DFT results

Task: estimate the GGA-PBEsol result for anti-Ruddlesden-Popper Sr₄Sb₂O (space group I4/mmm).
Answer: lowest zone-center optical phonon frequency (negative if imaginary) -39.12 cm⁻¹

Q: What does DFT-LDA give for B2 CoAl (remark: doubtful)?
A: The N(E) within ~0.4 eV of E_F is 0.476 states/eV per atom.

Q: What does GGA-PBEsol give for CdZn₂O₃ (space group I4̄m2) ((001) in-plane biaxial strain of +1.5%)?
A: The volume is 13.2 Å3/atom.

Task: estimate the GGA-PBEsol result for AuCuSn2 (space group Imm2).
Answer: volume 20.4 Å3/atom

Q: What does vdW-DF-cx give for ZnSiSb₂ (space group P3m1) (uniaxial [0001] strain of +3.6%)?
A: The N(E) within ~0.2 eV of E_F is 0.312 states/eV per atom.

Task: estimate the AM05 result for W3MoO12 (space group P4) (-3.6% biaxial strain in the (100) plane, other dimensions held).
Answer: m_e* 0.22 m_0

Task: estimate the TPSS result for Pb₄HgS₅ (space group I4̄m2) (remark: doubtful).
Answer: m_e* 1.04 m_0

Task: estimate the SCAN result for PbSi₃C₄ (space group R3m) (remark: doubtful: it includes the strain energy of another functional's geometry).
Answer: E_f 1.13 eV atom⁻¹

Task: estimate the GGA-PBE result for ZrPbSe4 (space group P-3m1) (remark: doubtful: it includes the strain energy of another functional's geometry).
Answer: E_f -0.69 eV atom⁻¹

Task: estimate the PBEsol+D3(BJ)-ATM result for NaMgAs (space group P4/nmm).
Answer: C33 75.23 GPa, C44 17.45 GPa, Poisson's ratio (Hill) 0.249, polycrystalline longitudinal sound velocity 4.750 km s⁻¹, polycrystalline shear wave velocity 2.747 km s⁻¹ and elastic Debye temperature θ_D 325.8 K

Q: What does r²SCAN give for half-Heusler LuNiSb (space group F4̄3m)?
A: The calculated energy gap is 0.31 eV.

Q: What does SCAN give for Cr2MoO9 (space group P-3m1) (remark: doubtful: it includes the strain energy of another functional's geometry)?
A: The E_f is -1.52 eV atom⁻¹.